| crystal | case | method | result |
|---|---|---|---|
| C(CHCH₂)CH(O)CHCHCH ring adsorbed on Rh(100) | - | rev-vdW-DF2 | shortest bond from adsorbate C to surface Rh 2.11 Å; shortest bond from adsorbate O to surface Rh 1.96 Å; longest C-C bond length within the adsorbate 1.55 Å; C-O bond length within the adsorbate 1.39 Å |
| CH₃ on MnP-type RhSi(011) (axes b < a < c), Si termination, precovered with 20.2 Rh per nm² | periodic surface cell of 1.58 square nanometres | rev-vdW-DF2 | shortest bond from adsorbate C to surface Rh 2.01 Å; C-H bond length within the adsorbate 1.10 Å |